DFT results

| crystal | symmetry | theory | result |
|---|---|---|---|
| CsCl-type MgRh | - | r2SCAN | bulk elastic modulus 129 GPa |
| Mo1 Ne2 S2 | P3m1 | r2SCAN+rVV10 | V/N 19 Å3/atom |